compound, space group, case, measured, functional, remark, result
AsGa₂N, R3m, "(112̄0) slab, t_film = 5.4 Å", -, r²SCAN, -, E_vac − E_CBM 4.5 eV
half-Heusler AsCdLi, F4̄3m, "(110) slab, t_film = 8.9 Å", -, HSE06, -, computed band gap 1.2 eV
Al₃As₂P, P3m1, -, -, PET-OMat-S (machine-learned potential), -, cell volume per atom 23 Å³ per atom
diamond-cubic Ge, Fd3̄m, "(111) slab, 9.9 Å thick hydrogen-passivated film", -, LDA, -, surface energy γ relative to the bulk crystal and gas-phase H₂ 0.169 J/m2
NaBiSe2, Fd-3m, "(001) surface, 9.1 Å film", -, HSE06@PBE, -, computed smallest direct gap 2.162 eV
Ag, -, "(101̄0) surface slab, approx. thickness 7 Å, In instead of the outermost Ag", -, WC, doubtful, average DOS within approximately ±0.2 eV of the Fermi level 0.296 states/eV per atom
CSi, Imm2, -, "CSi (4H, P63mc): band gap = 3.2 eV (300 K)", PBE0, -, computed band gap 1.9 eV
CoRuSi₂, P2₁, "(100) slab, t_film = 4.6 Å", -, PBEsol, -, average DOS within approximately ±0.2 eV of the Fermi level 0.937 states/eV per atom